First-principles data

ωB97X-D3(BJ) gives an intermediate of the gas-phase ligand exchange ScCp2Cl + AlH3 → ScHCp2 + AlH2Cl (2S+1 = 1, both reactant-side and product-side bonds present) a Sc-Cl bond length (bond that breaks during the reaction) of 2.56 Å, a Mayer bond order of the Sc–Cl bond broken in the reaction of 0.54, an Al-H bond length (bond that breaks during the reaction) of 1.66 Å, a Mayer bond order of the Al–H bond broken in the reaction of 0.56, a separation of the scandium and hydrogen atoms between which the reaction forms a bond of 1.98 Å and a Sc-H Mayer bond order (bond formed by the reaction) of 0.39.
ωB97X-D3(BJ) predicts that the TS of the silylation ScCl3(g) + Si2H6(g) → Sc(SiH3)Cl2(g) + SiH3Cl(g) (singlet reaction channel) has a breaking scandium–chlorine bond distance of 2.45 Å, an order of the breaking scandium-chlorine bond from Mayer analysis of 0.54, a Si···Si distance (breaking bond) of 2.67 Å, a Si-Si Mayer bond order (breaking bond) of 0.50, a length of the developing scandium–silicon bond of 2.59 Å and a Mayer's bond order for the nascent scandium-silicon bond of 0.63.
ωB97X-D3(BJ) gives gaseous ScCl3(OMe2) (name: trichloro(dimethyl ether)scandium) a distance from central Sc to ligand Cl of 2.298 Å, a R_Sc–O of 2.128 Å, a θ_min(Cl–Sc–Cl) of 116 °, a maximum bond angle θ(Cl-Sc-Cl) of 119 °, a narrowest Cl–Sc–O angle of 95 ° and a widest angle at scandium between Sc–Cl and Sc–O bonds of 102 °.
PBE0-D3(BJ) predicts that gaseous ScCl2(NCO) has a r(Sc-Cl) between the central atom and the ligand of 2.277 Å, a r(Sc-N) between the central atom and the ligand of 1.963 Å, a central Sc atomic charge from intrinsic atomic orbitals of 1.39 e and a q_Bader(Sc), central atom of 2.05 e.
ωB97X-D3(BJ) predicts that the gas-phase ligand exchange ScCp2Cl + BH3 → ScHCp2 + BH2Cl has a length of the reacting Sc–Cl bond in the first reactant of 2.37 Å, a Mayer bond order (MBO) of the reactive Sc–Cl bond in the first reactant of 1.00, a Hirshfeld charge of Sc in the first reactant of 0.44 e, a length of the reacting B–H bond in the second reactant of 1.20 Å, a Mayer bond order in reactant 2 of the B–H bond involved in the reaction of 0.98 and a Hirshfeld charge at the B center of the second reactant of 0.18 e.
PBE0-D3(BJ) predicts that gaseous ScCl2(OSiMe3) has a r(Sc-Cl) between the central atom and the ligand of 2.301 Å, a r(Sc-O) between the central atom and the ligand of 1.832 Å, a central Sc atomic charge from intrinsic atomic orbitals of 1.38 e and a q_Bader(Sc), central atom of 2.05 e.
ωB97X-D3(BJ) gives gaseous ScCl2(NCO)⁻ (doublet, anion of: dichloro(isocyanato)scandium) a distance from central Sc to ligand Cl of 2.395 Å, a R_Sc–N of 2.103 Å, a bond angle ∠(Cl–Sc–Cl) of 122 ° and a Cl-Sc-N bond angle of 119 °.
ωB97X-D3(BJ) predicts that the protolytic cleavage of a ligand from ScCl3 by HN(CH3)2 yielding Sc(N(CH3)2)Cl2 and HCl in the gas phase has a length of the reacting Sc–Cl bond in the first reactant of 2.27 Å, a Mayer bond order (MBO) of the reactive Sc–Cl bond in the first reactant of 1.09, a Hirshfeld charge of Sc in the first reactant of 0.70 e, a length of the reacting H–N bond in the second reactant of 1.01 Å and a Mayer bond order in reactant 2 of the H–N bond involved in the reaction of 0.98.
ωB97X-D3(BJ) gives the ligand-exchange pathway from ScCl3 + AlH3 to ScHCl2 + AlH2Cl in the gas phase a length of the reacting Sc–Cl bond in the first reactant of 2.27 Å, a Mayer bond order (MBO) of the reactive Sc–Cl bond in the first reactant of 1.09, a Hirshfeld charge of Sc in the first reactant of 0.70 e, a length of the reacting Al–H bond in the second reactant of 1.59 Å, a Mayer bond order in reactant 2 of the Al–H bond involved in the reaction of 0.95 and a Hirshfeld charge at the Al center of the second reactant of 0.49 e.
ωB97X-D3(BJ) gives the protolytic cleavage of a ligand from ScCl3 by (CH3)2NNH2 yielding Sc(CH3N(CH3)NH)Cl2 and HCl in the gas phase a length of the reacting Sc–Cl bond in the first reactant of 2.27 Å, a Mayer bond order (MBO) of the reactive Sc–Cl bond in the first reactant of 1.09, a Hirshfeld charge of Sc in the first reactant of 0.70 e, a length of the reacting H–N bond in the second reactant of 1.01 Å and a Mayer bond order in reactant 2 of the H–N bond involved in the reaction of 0.99.
ωB97X-D3(BJ) predicts that the gas-phase metathesis ScCl3 + Al(N(CH3)2)3 → Sc(N(CH3)2)Cl2 + Al(N(CH3)2)2Cl has a length of the reacting Sc–Cl bond in the first reactant of 2.27 Å, a Mayer bond order (MBO) of the reactive Sc–Cl bond in the first reactant of 1.09, a Hirshfeld charge of Sc in the first reactant of 0.70 e, a length of the reacting Al–N bond in the second reactant of 1.78 Å, a Mayer bond order in reactant 2 of the Al–N bond involved in the reaction of 1.11 and a Hirshfeld charge at the Al center of the second reactant of 0.58 e.
ωB97X-D3(BJ) predicts that a ligand-exchange intermediate for ScCl3(g) + AlH3(g) → ScHCl2(g) + AlH2Cl(g) (2S+1 = 1, both reactant-side and product-side bonds present) has a Sc-Cl bond length (bond that breaks during the reaction) of 2.42 Å, a Mayer bond order of the Sc–Cl bond broken in the reaction of 0.64, an Al-H bond length (bond that breaks during the reaction) of 1.70 Å, a Mayer bond order of the Al–H bond broken in the reaction of 0.48, a separation of the scandium and hydrogen atoms between which the reaction forms a bond of 1.94 Å and a Sc-H Mayer bond order (bond formed by the reaction) of 0.48.